Calculations on an O atom (bonded to 1 In and 2 Ga at 1.84 to 2.12 Å) in a-In-Ga-O (cation ratio In:Ga = 1:5) (non-defective cell, melt-quench realization 8) with HSE06 on r2SCAN geometries (remark: such values missed their lab check; a learned potential made the glass) yield a quadrupole coupling C_Q of ¹⁷O of 5.20 MHz.